[TASK] trigonal Hf3SnS7Se [P3m1, no. 156]: hole mass (harmonic mean over directions) = 0.370 m_e
[SOGGA] orthorhombic In2Ga3As2Bi3 [Imm2, no. 44], (001) biaxial strain, ε = -1.5%: density of states within about 0.2 eV of the Fermi level = 0.122 states/eV per atom
[HSE] tetragonal TiAu4 [I4/m, no. 87], -1.5% strain applied along the [110] axis: calculated band gap = 0.00 eV
[rVV10] rhombohedral W2S3Se [R3m, no. 160]: energy of formation = -0.78 eV/atom